DFT results

compound	system	functional	remark	result
α-cristobalite SiO2(101) with 4.9 single silanols per nm²	etch step (*NH)SiF2(CH3) + HF(g) + H2O(g) → *NH2 + H2O(g) + SiF3(CH3)(g) (HF breaking the last Si-N back bond, with H2O as the proton's relay), 1.63 nm² cell	transition-state theory on RPBE//r²SCAN+rVV10	r2SCAN+rVV10 missed its lab check on barriers	log10 of the rate constant of crossing the barrier in s⁻¹ (from the adsorbed state, 25 °C) -3.6; log10 of the rate constant of crossing the barrier in s⁻¹ (from the adsorbed state, 250 °C) 2.9; log10 of the rate constant of crossing the barrier in s⁻¹ (from the adsorbed state, 600 °C) 6.3
α-Al₂O₃(0001) hydroxylated to 15.3 bridging OH/nm²	reaction O-H* + GeH4 → O-GeH3* + H2 (first ligand exchange), A_cell = 1.37 nm²	transition-state theory on r²SCAN+rVV10	this method missed its lab check on barriers	log10 of the rate constant of crossing the barrier in s⁻¹ (from the adsorbed state, 300 °C) -6.6; log10 of the rate constant of crossing the barrier in s⁻¹ (from the adsorbed state, 400 °C) -4.0